Computed values

Ba2SnBiAs (barium tin bismuth arsenide) [No. 11]
functional: r2SCAN+rVV10
remark: elastically unstable
density: 5.73 g/cm³

Sr2Pt3GeSi4 [P-4m2]
functional: DFT-r2SCAN
density: 8.43 g/cm³

RbAtF2 [R-3m]
functional: DFT-r2SCAN
density: 4.65 g/cm³

CeZnTl intermetallic [No. 194]
functional: DFT-r2SCAN
density: 9.02 g/cm³

Ag1 F1 O2 Te1 [No. 11]
functional: r2SCAN+rVV10
density: 6.09 g/cm³

AlCr4S8 (aluminum chromium sulfide) [No. 216]
functional: DFT-r2SCAN
density: 3.39 g/cm³

BaAgSn2 intermetallic [No. 63]
functional: DFT-r2SCAN
density: 6.71 g/cm³

La2Co3Si (lanthanum cobalt silicide) [No. 166]
functional: DFT-r2SCAN
density: 8.06 g/cm³

Gd3OsO7 (gadolinium osmium oxide) [No. 38]
functional: DFT-r2SCAN
density: 8.79 g/cm³

Y3CoAlS7 (yttrium cobalt aluminum sulfide) [No. 173]
functional: DFT-r2SCAN
density: 3.91 g/cm³

SrCuPuS3 (strontium copper plutonium sulfide) [No. 63]
functional: DFT-r2SCAN
remark: elastically unstable
density: 6.01 g/cm³

LaAu2F8 (lanthanum gold fluoride) [No. 97]
functional: DFT-r2SCAN
density: 6.22 g/cm³

La5Rh3In2 [I213]
functional: DFT-r2SCAN
density: 7.69 g/cm³

PuPt2Si2 (plutonium platinum silicide) [No. 129]
functional: DFT-r2SCAN
density: 13.1 g/cm³

CeIrIn intermetallic [No. 189]
functional: DFT-r2SCAN
density: 11.3 g/cm³

Sm5DyN6 (samarium dysprosium nitride) [No. 12]
functional: DFT-r2SCAN
remark: 4f levels left out
density: 8.70 g/cm³

CaNb2N4 [Cmcm]
functional: DFT-r2SCAN
density: 5.60 g/cm³

BaRh2Bi2 intermetallic [No. 139]
functional: r2SCAN+rVV10
density: 9.68 g/cm³

SrYCuSe3 (strontium yttrium copper selenide) [No. 63]
functional: DFT-r2SCAN
remark: elastically unstable
density: 5.39 g/cm³

O1 Pu1 Se1 [No. 129]
functional: DFT-r2SCAN
density: 10.7 g/cm³

Ca2TaN3 (calcium tantalum nitride) [No. 64]
functional: DFT-r2SCAN
density: 5.37 g/cm³

Sr2ZrVO6 (strontium zirconium vanadium oxide) [No. 2]
functional: r2SCAN+U
density: 5.41 g/cm³

Sr2ZrF8 (strontium zirconium fluoride) [No. 121]
functional: DFT-r2SCAN
density: 4.05 g/cm³

BaCa2La intermetallic [No. 123]
functional: DFT-r2SCAN
density: 3.16 g/cm³

C22H26CdN4O6 [C2]
functional: r2SCAN+rVV10
density: 1.72 g/cm³

BaSrRhIn intermetallic [No. 160]
functional: r2SCAN+rVV10
remark: elastically unstable
density: 4.82 g/cm³

Sr2Au5Ga2 intermetallic [No. 123]
functional: DFT-r2SCAN
density: 11 g/cm³

Au2 Si1 Te4 Zn1 [No. 121]
functional: r2SCAN+rVV10
density: 7.16 g/cm³

CaMgSiO4 [Pnma]
functional: DFT-r2SCAN
remark: elastically unstable
density: 3.28 g/cm³
measured: density 3.05 g/cm³ (monticellite)

AgAuZn4 intermetallic [No. 12]
functional: DFT-r2SCAN
density: 10.4 g/cm³

TiMnPtGa intermetallic [No. 216]
functional: DFT-r2SCAN
density: 10.4 g/cm³

La2Bi7O14 [P1]
functional: DFT-r2SCAN
density: 7.90 g/cm³